compound  case  functional  remark  barrier height from the separately adsorbed reactants [eV]
reaction Mo(CH2CHCH2)Cp(CO)2* + O* → Mo(CH2CHCH)Cp(CO)2* + OH* on Mo(110) precovered with 9.1 O per nm²  1.75 nm² surface supercell  RPBE//rev-vdW-DF2  the layer rearranges into a higher form than its reference, and a lower one may exist  1.85
reaction Ti(CH3)2Cp2* + H* → Ti(CH3)2(Cp)* + CpH* on Si/Ti-terminated Ti5Si3(0001)  -  RPBE//rev-vdW-DF2  the program warned about an electronic state; a much lower path may exist; only an estimate, as no saddle converged  2.33
surface step SiH4* + F* → SiH3* + HF* on Si-terminated tetragonal MoSi2(112) with 16.9 F per nm² already adsorbed  1.24 nm² surface supercell  optB88-vdW//rev-vdW-DF2  the same calculation in rev-vdW-DF2 missed its lab check on clean surfaces' barriers; the surface itself rearranges; the layer has a lower arrangement that the search missed; the layer rearranges into a lower form than its reference; may include a further rebuilding of the surface; the barrier may be too low, as DFT didn't follow the whole path  2.70
reaction Ir(cod)(Cp)* + H* → Ir(cod)* + CpH* on Ir(211) precovered with 5.5 H per nm²  1.82 nm² cell, cod: 1,5-cyclooctadiene  optB88-vdW//rev-vdW-DF2  the same calculation in rev-vdW-DF2 missed its lab check on clean surfaces' barriers; an adsorbate's ring lies on the surface, and has nearly left its metal; the barrier may be far too high, as the path may not begin at the reactant's lowest pose; the path may rise further; the barrier may be too low, as DFT didn't follow the whole path; only an estimate, as no saddle converged  1.34
reaction Rh(CH2CHCHCH2)(Cp)* + O* → Rh(CH2CHCHCH2)* + cyclo[CH(O)CHCHCHCH]* on Rh(211)  -  r2SCAN+rVV10//rev-vdW-DF2  the same calculation in rev-vdW-DF2 missed its lab check; the path may rise further; a much lower path may exist; only an estimate, as no saddle converged; the slab's lower magnetic state isn't used  2.81
reaction between adsorbed Al(CH3CH(CH2)CH3)2 and adsorbed Ti(CH3)Cl3 yielding Al(CH3CH(CH2)CH3)2Cl and Ti(CH3)Cl2 adsorbates on aluminum-terminated Al3Ti(110)  -  optB88-vdW//rev-vdW-DF2  the same calculation in rev-vdW-DF2 missed its lab check; only an estimate, as no saddle converged  0.50
reaction Ni(tmeda)Cl* + Al(CH3)2Cl2* → Ni(tmeda)(CH3)Cl* + Al(CH3)Cl2* on Al-terminated Ni2Al3(10-11)  tmeda: tetramethylethylenediamine  optB88-vdW//rev-vdW-DF2  the same calculation in rev-vdW-DF2 missed its lab check; the barrier may be far too high, as the path may not begin at the reactant's lowest pose; further bonds break past the saddle  1.68
*Mo(NH2)Br3 + *H → *Mo(NH2)Br2 + *HBr over Mo/N-terminated β-phase Mo2N(001)  -  r2SCAN+rVV10//rev-vdW-DF2  the same calculation in rev-vdW-DF2 missed its lab check; may include the slab's own magnetism; the path's real top is probably higher; only an estimate, as no saddle converged  2.80